formula	space group	system	theory	remark	result
incoming O atom adsorbed on Ir(111) with 2.9 CH2CHCH2 per nm² already on the surface	-	1.03 nm² of surface per periodic cell	r²SCAN+rVV10//rev-vdW-DF2	the same calculation in rev-vdW-DF2 missed its lab check on clean surfaces	formation energy (against H2O(g) and H2(g)) 0.31 eV; change in adsorption energy from the clean surface (positive if weaker) -0.12 eV
AlHMe2 adsorbed on hydroxylated anatase TiO2(001), with 4.7 terminal OH per nm²	-	coverage 0.78 per nm², reacted: split into AlCH3 (on O) and CH4 (unbound), 1 Al-H and 1 Al-C bonds opened and 1 C-H bond formed	rev-vdW-DF2//r²SCAN+rVV10	not checked against measurements; electrons probably enter the slab's conduction band, so it's sensitive to the cell and method; the real surface's reconstruction is left out; counts from the monomer, though the vapour can be largely dimers; other products may be lower	reactive adsorption energy from the gas (negative if exothermic) -2.71 eV
methyl-terminated amorphous SiO2 with residual OH (2.8 Si-CH3 and 1.4 OH per nm²), a model of SiOCH	-	reaction O-H* + AlCl3 → O-AlCl2* + HCl, 1.45 nm² supercell, gas pressure 10 Pa	transition-state theory on r²SCAN+rVV10	this method missed its lab check on sticking probabilities; a lower path may exist; one patch of a glass that a learned potential made; the slab may have a lower form	log10 of the net rate per site in s⁻¹, ignoring competing reactions (150 °C) 3.4; log10 of the net rate per site in s⁻¹, ignoring competing reactions (250 °C) 4.3; log10 of the net rate per site in s⁻¹, ignoring competing reactions (350 °C) 4.2; log10 of the net rate per site in s⁻¹, ignoring competing reactions (450 °C) 4.0
am-InGaZnO4	-	In atom (with a share of the trapped electrons; neighbours O at 2.20, 2.25, 2.41 and 2.44 Å; nearest metal Zn at 2.67 Å; 2.06 Å from the defect) at an O vacancy holding one H (charge -1; as H on metal; the missing O was bonded to 2 In, 1 Ga and 1 Zn; nearest metals In at 2.1 Å, Ga at 2.1 Å, Zn at 2.2 Å, In at 2.3 Å and Zn at 3.3 Å)	HSE06 ΔSCF on r²SCAN geometries	not checked against measurements; a learned potential made the glass; it may ionize in a larger cell; metals trap two of the electrons, and in HSE06 such forms are almost never as stable as charge +1; without the cell's charged background, about 0.2 eV higher per unit of positive charge	core-level In 3d binding-energy shift (relative to its element's mean in the defect-free film) -0.67 eV
[Co(C5H7O2)(H2O)4]⁺ dissolved in water	-	octahedral, quartet, ligand bound by 2 carbonyl O; ligand, in any protonation state: acetylacetonate	ωB97M-V/SMD//B3LYP-D4 with no outer waters	-	HOMO energy -8.770 eV; LUMO energy (may be a diffuse state) 0.498 eV; continuum solvation energy -318.5 kJ/mol; dipole moment (about the center of mass) 12.00 D
HCl adsorbed on Rh(111) already carrying 6.0 I adatoms per square nanometre	-	1.01 nm² of surface per periodic cell	optB88-vdW//rev-vdW-DF2	the same calculation in rev-vdW-DF2 missed its lab check on clean surfaces; it binds differently on the clean surface	change in adsorption energy from the clean surface (positive if weaker) -0.11 eV
Si(110) with top-site H termination (one H per top Si atom) and 4.8 Cl per nm² substituted for H	-	reaction H(surface) + 1/2 Cl2(g) → Cl(surface) + 1/2 H2(g), simulation cell with a 1.25 nm² cross-section parallel to the surface	RPBE//r²SCAN+rVV10	r2SCAN+rVV10 missed its lab check on metals	mean reaction energy (from zero up to this coverage) -1.40 eV
gas-phase reaction Ge(vinyl)Cl3 → GeCl3 + vinyl	-	-	a collision-limit estimate on CCSD(T)//PBE0-D3(BJ)	not checked against measurements	log10 of an upper bound on the high-pressure rate constant in s⁻¹ (200 °C) -20.8; log10 of an upper bound on the high-pressure rate constant in s⁻¹ (300 °C) -13.8; log10 of an upper bound on the high-pressure rate constant in s⁻¹ (400 °C) -8.9
scandium aluminum nitride ScAl7N8	#8	As_N defect, chemically ordered alloy, 2a site, 4 Al neighbors, mean bond length 1.94 Å, elemental reservoirs	HSE	an unsure finite-size correction; not checked against measurements	formation energy with Fermi level at valence band top (charge +6) -0.54 eV
wurtzite Al0.75Sc0.25N with Zr on 6.25% of the cation sites and compensating vacancies on 2.08% of the cation sites	-	(0001) film at -3% biaxial strain, one quasi-random Al32Sc12Zr3N48 cell, single domain	GGA-PBEsol	not checked against measurements	elastic constant C11 306 GPa; elastic constant C12 170 GPa; elastic constant C13 131 GPa; elastic constant C33 244 GPa; elastic constant C44 77 GPa
an isolated pair of neutral Te and Ba atoms	-	lowest electronic state found, classical scattering by the repulsive part of the potential, by centre-of-mass energy	scalar-relativistic Hartree-Fock	not checked against measurements	momentum-transfer cross section (at 100 eV) 6.69 Å²; momentum-transfer cross section (at 300 eV) 4.06 Å²; momentum-transfer cross section (at 1000 eV) 2.20 Å²; momentum-transfer cross section (at 3000 eV) 1.16 Å²
baddeleyite-type HfO2	-	Li_Hf defect, total spin moment of 1 μB in the 0 charge state and 0 μB in the -1 charge state	DD-r²SCAN	the host also self-traps holes; from an extrapolated curve; such barriers missed their lab check, and real ones can be far lower	classical capture barrier from the configuration-coordinate curves (hole capture at charge -1) 0.05 eV
reaction ScCp2Cl* + H* → ScCpCl* + CpH* on Sc/Si-terminated ScSi(010) (axes c < a < b)	-	-	harmonic transition-state theory on RPBE//rev-vdW-DF2	the program warned about an electronic state; the saddle is only one stage's, and another may be higher; DFT didn't follow the whole path	log10 of the backward rate constant in s⁻¹ (300 °C, per site at unit coverages) 8.9
aqueous [MoO3(C6H4NO2)(H2O)]⁻	-	distorted octahedral, singlet, ligand bound by 1 carboxyl O and 1 ring N; ligand, in any protonation state: picolinate	B3LYP-D4/C-PCM with no outer waters	-	bond length from Mo to the ligand's carboxyl O 2.164 Å; bond length from Mo to the ligand's ring N 2.340 Å; shortest bond length from Mo to oxo 1.735 Å; longest bond length from Mo to oxo 1.745 Å; bond length from Mo to water 2.455 Å
Si2H6(ad) on a Ru(0001) slab preloaded with 1.9 acac ligands per nm²	-	1.59 nm² cell, acac: acetylacetonate	rev-vdW-DF2	an adsorbate has partly split; it may split as it lands	net Bader charge on the adsorbate 0.51 e; work function change on adsorption -0.15 eV; highest harmonic wavenumber of the adsorbate 2113 cm-1
clean molybdenum (110) surface	-	reaction MoCp2H2 → MoH(C5H5)2* + H* (MoCp2H2 = bis(cyclopentadienyl)dihydridomolybdenum) at a full inhibitor layer of (dimethylamino)trimethylsilane (bound by SiMe3(NMe2) → SiC5H14N* + ½ H2; 2.0 per nm²), less one molecule per cell,, 1.54 nm² supercell, gas pressure 10 Pa	transition-state theory on r²SCAN+rVV10	not checked against measurements; from a constrained structure, not a true saddle; the true top may be higher; with estimated vibrations	log10 of the reverse rate constant in s⁻¹ (250 °C) 8.3; log10 of the reaction probability per collision (250 °C) 0.0
ZrO2 on SiO2/Si(001)	-	model's 2 Zr atoms bonded to five O in the amorphous ZrO2 in a stack	PBEsol on HSE06 geometries	atoms' shifts narrowly missed their lab check; one small model of the interface	mean initial-state Zr 3d binding-energy shift (relative to the mean line inside the amorphous ZrO2) 0.11 eV; lowest initial-state Zr 3d binding-energy shift (relative to the mean line inside the amorphous ZrO2) -0.16 eV; highest initial-state Zr 3d binding-energy shift (relative to the mean line inside the amorphous ZrO2) 0.39 eV
MoPt2-type VNi2	-	(101)-oriented single crystal, current in the (101) plane at 90° to [010], completely diffuse boundary scattering at the surfaces	r²SCAN + a Boltzmann size-effect model	not checked against measurements; its bulk resistivity comes from a calculation that missed its lab check	thin-film resistivity at 295 K (5 nm thick) 63.6 μΩ cm; thin-film resistivity at 295 K (10 nm thick) 51.6 μΩ cm; thin-film resistivity at 295 K (20 nm thick) 45.4 μΩ cm
p(2×2) asymmetric-dimer reconstruction of clean Ge(100)	-	surface Ge atom (bonded to 3 Ge, and to O of the adsorbate; 0.6 Å below the adsorbate-free surface's top heavy atom) beside intact adsorbed HCOOH, surface concentration Γ = 0.78 nm⁻²	r²SCAN ΔSCF on r²SCAN+rVV10 geometries	a 3p hole stands in for the 3d one	core-level Ge 3d5/2 binding energy (from the vacuum level of the adsorbate-free surface, calibrated to one measured line) 34.29 eV; core-level Ge 3d5/2 binding-energy shift (relative to the substrate's own line) 0.49 eV; initial-state part of the Ge 3d5/2 shift (relative to the substrate's own line) 0.34 eV; final-state (screening) part of the Ge 3d5/2 shift (relative to the substrate's own line) 0.15 eV
a free-standing (011) film of 8 cation layers cut from polar orthorhombic (Pca21) ZrO2	-	polar axis c, at +1.5% biaxial strain, bare, faces named by its polarization as cut	r²SCAN+rVV10	not checked against measurements; the film left that phase as it relaxed, and what it became depends on the search	mean bond length in cation layer 1 (counted from the polarization's positive face) 2.122 Å; mean bond length in cation layer 2 (counted from the polarization's positive face) 2.146 Å; mean bond length in cation layer 3 (counted from the polarization's positive face) 2.124 Å; mean bond length in cation layer 4 (counted from the polarization's positive face) 2.132 Å; mean bond length in cation layer 5 (counted from the polarization's positive face) 2.131 Å; mean bond length in cation layer 6 (counted from the polarization's positive face) 2.124 Å
alpha-Al2O3	-	Nb_Al defect, energetically preferred configuration in each charge state	r²SCAN	not checked against measurements	relaxation volume (charge +1, Fermi level at the valence band top) 9.5 Å³; relaxation volume (charge +1, Fermi level at the conduction band bottom) 17.5 Å³
the reaction Ti(cyclo[CCHCHCHCH])(Cp)* → Ti(Cp)* + cyclo[CCHCHCHCH]* on Si-terminated C54-TiSi2(111)	-	-	harmonic transition-state theory on RPBE//rev-vdW-DF2	the surface itself rearranges	log10 of the backward rate constant in s⁻¹ (300 °C, per site at unit coverages) 5.4
aqueous-phase reaction of Si(OH)2F-OH with F⁻ that breaks the Si–O bond	-	associative pathway, 3 additional explicit waters, etchant concentration 1 mol/L	ωB97M-V/SMD//B3LYP-D4	this method missed its lab check	Gibbs energy of the reactant complex relative to the separated reactants (25 °C) 6.7 kJ/mol; Gibbs energy of the first transition state relative to the separated reactants (Si-F forms, 25 °C) 19.4 kJ/mol; Gibbs energy of the intermediate relative to the separated reactants (adduct, 25 °C) -1.3 kJ/mol; Gibbs energy of the second transition state relative to the separated reactants (Si-O breaks and H transfer, 25 °C) 74.1 kJ/mol; Gibbs energy of the product complex relative to the separated reactants (25 °C) -0.3 kJ/mol
an extra K atom in borophosphosilicate glass with three B and two P to 14 Si	-	charge +1, mean over cells' lowest sites	r²SCAN	this method missed its lab check; the glass is a bond-switching model	distance from K to its nearest atom 2.54 Å
vapor-phase ligand metathesis of MoO2F2 with Si2H6 giving MoH(O)2F and SiH3SiH2F	-	-	ωB97M-V//ωB97X-D3(BJ)	not checked against measurements	reaction enthalpy at 298 K 4.1 kJ/mol; Gibbs energy of reaction at 100 °C and 1 bar -4.6 kJ/mol; Gibbs energy of reaction at 200 °C and 1 bar -6.6 kJ/mol; Gibbs energy of reaction at 300 °C and 1 bar -8.6 kJ/mol; Gibbs energy of reaction at 400 °C and 1 bar -10.6 kJ/mol
gaseous AlMe(CH2tBu)	-	name: methyl(neopentyl)aluminium	ωB97M-V//ωB97X-D3(BJ)	not checked against measurements	adiabatic ionization energy 5.57 eV
gas-phase dissociative electron attachment e⁻ + IrMe(CO)2 → Ir(CO)2 + CH3⁻	-	-	ωB97M-V//ωB97X-D3(BJ)	not checked against measurements	thermochemical threshold energy at 0 K 2.19 eV
reaction 4/3 AlH3(N(CH3)3)(g) + 1/2 [RhCl(CO)2]2(g) → RhAl(s) + 1/3 AlCl3(g) + 4/3 N(CH3)3(g) + 2 CO(g) + 2 H2(g)	-	-	RPBE//rev-vdW-DF2	this method missed its lab check, putting depositions too far uphill	electronic reaction energy -1.70 eV; reaction free energy with each gas at 1 bar (200 °C) -4.23 eV; reaction free energy with each gas at 1 bar (300 °C) -4.71 eV; reaction free energy with each gas at 1 bar (400 °C) -5.19 eV
yttrium nickel silicide YNi2Si2	#139	after r2SCAN structural relaxation	LAK	-	ballistic conductance per area (across the (001) plane) 0.773 ×10¹⁵ S/m²; ballistic conductance per area (across the (100) plane) 0.671 ×10¹⁵ S/m²; ballistic conductance per area (across the (110) plane) 0.638 ×10¹⁵ S/m²; ballistic conductance per area (across the (101) plane) 0.712 ×10¹⁵ S/m²; ballistic conductance per area (across the (111) plane) 0.666 ×10¹⁵ S/m²
free pair of neutral iron and hafnium atoms	-	putative electronic ground state	scalar-relativistic r²SCAN	-	highest occupied orbital energy (1.3 Å apart) -3.83 eV; highest occupied orbital energy (1.4 Å apart) -3.95 eV; highest occupied orbital energy (1.5 Å apart) -4.08 eV; highest occupied orbital energy (1.6 Å apart) -4.23 eV; highest occupied orbital energy (1.8 Å apart) -3.51 eV
gaseous SbMe2(NHMe)⁺	-	doublet, cation of: dimethyl(methylamido)antimony	ωB97X-D3(BJ)	-	Hirshfeld charge on the Sb atom 0.62 e; Hirshfeld charge on each methyl ligand 0.08 e; Hirshfeld charge on the methylamido ligand 0.20 e; Hirshfeld spin population on the Sb atom 0.38; Hirshfeld spin population on each methyl ligand 0.1; Hirshfeld spin population on the methylamido ligand 0.43